Computed values

* gaseous NiI⁺, triplet, cation of: nickel monoiodide: r²SCAN-D4//ωB97X-D3(BJ) (remark: the singlet is spin-contaminated, so the true gap is probably about twice this; a ground state's spin is unsure) singlet–triplet electronic energy gap (E_S − E_T) 0.55 eV
* cubic In₂O₃, interstitial N, charge 0, C1 symmetry, local vibrational mode: the highest of 3, mainly a stretch of O-N: HSE06 at r²SCAN's lattice (remark: its lab check passed, but had no case like this) wave number within the harmonic approximation 1255 1/cm